| compound | symmetry | functional | atomic volume [Å3/atom] |
|---|---|---|---|
| Sr3CaSnO6 | R-3c | r²SCAN | 14.9 |